Calculations on Hf2PbC (space group P63/mmc) with r2SCAN yield a DOS within ~0.2 eV of EF of 0.359 states/eV per atom.
With PBEsol, we obtain for cadmium mercury zinc sulfide (CdHgZn2S4) (space group Pm, #6) a calculated band gap of 0.86 eV.